{"formula": "Sr4PbTe5", "sg": "I4/mmm", "xc": "PET-MAD-S 1.6 (machine-learned potential)", "mean atomic volume [Å³ per atom]": 36.9}
{"formula": "(0001) Sc₃S₂ surface", "sg": "#167", "case": "thickness t = 8.8 Å", "xc": "hybrid DFT (HSE06)", "remark": "doubtful: it includes the strain energy of another functional's geometry", "surface energy σ [J m⁻²]": 1.27}
{"formula": "V₆MnCo", "sg": "#123", "xc": "DFT (r2SCAN)", "electronic DOS in a window of about ±0.4 eV centered on the Fermi energy [states/eV per atom]": 0.830}
{"formula": "MgCd₂Zn₃Te₆", "sg": "#6", "case": "neutral Te-site vacancy (VTe) (site 4 of 6), 24-site supercell", "xc": "DFT (PBEsol)", "calculated max. energy gap near EF [eV]": 1.142, "calculated energy gap between occupied and unoccupied states [eV]": 1.142}
{"formula": "Ba₃SSe₂", "sg": "#164", "case": "S-site N (NS), 1 in every 4 substituted", "xc": "PET-OMat-S (machine-learned potential)", "energy of substitution [eV]": 4.81}
{"formula": "Y₄HfN₅", "sg": "#87", "xc": "r²SCAN+rVV10", "electronic DOS in a window of about ±0.4 eV centered on the Fermi energy [states/eV per atom]": 0.136}
{"formula": "FeCoP₄", "sg": "#10", "case": "P-site C (CP) (next to 2 Co, 1 Fe and 1 P), 1 in every 16 substituted", "xc": "DFT (r2SCAN)", "electronic DOS in a window of about ±0.4 eV centered on the Fermi energy [states/eV per atom]": 0.203, "spin polarization near EF [%]": 21.48, "net spin magnetic moment per cell [μ_B]": 2.779, "largest atomic spin magnetic moment [μ_B]": 0.522}
{"formula": "Ba2Pd6GaAs", "sg": "R-3m", "case": "(11-20) surface, 9.9 Å film", "xc": "r²SCAN+SOC", "work function Φ [eV]": 3.80}
{"formula": "Cs₂InCrCl₆", "sg": "#225", "xc": "HISS", "remark": "not the ground state", "calculated energy band gap [eV]": 2.64}
{"formula": "Zr2PdAl", "sg": "P4/mmm", "case": "(110) surface, 8.5 Å film", "xc": "DFT-LDA", "electronic DOS in a window of about ±0.2 eV centered on the Fermi energy [states/eV per atom]": 1.066}
{"formula": "Y₈CoIn₃", "sg": "#186", "case": "neutral O in an interstitial position (Oᵢ), 24-site supercell", "xc": "hybrid DFT (HSE06)", "calculated energy gap between occupied and unoccupied states [eV]": 0.000}
{"formula": "Sc₃Hf₂N₄", "sg": "#12", "xc": "DFT (PBEsol)", "electronic DOS in a window of about ±0.4 eV centered on the Fermi energy [states/eV per atom]": 0.332}
{"formula": "Bi3AsSe3", "sg": "P21/m", "case": "Te substituting for Se (site 1 of 3), 1 in 12", "xc": "DFT (r2SCAN)", "a-axis length [angstrom]": 8.549, "b-axis lattice constant [angstrom]": 4.208, "unit-cell parameter c [angstrom]": 12.82, "⟨dNN⟩ (dopant site, 3-fold coordination) [angstrom]": 3.056, "volumetric strain based on volume per atom [%]": 1.097}
{"formula": "Nb₄Co₄Ga₂SbAs", "sg": "#82", "xc": "GAM", "calculated energy band gap [eV]": 0.61}
{"formula": "(100) PuAl₄ surface", "sg": "#74", "case": "thickness t = 4.4 Å", "xc": "PET-OMat-S (machine-learned potential)", "remark": "not the ground state", "surface energy σ [J m⁻²]": 1.21}
{"formula": "HfSn₃S₆Se₂", "sg": "#6", "case": "neutral Sn-site vacancy (VSn) (next to 6 S), 24-site supercell", "xc": "HSE06+D3(BJ)", "calculated max. energy gap near EF [eV]": 0.934, "calculated energy gap between occupied and unoccupied states [eV]": 0.934}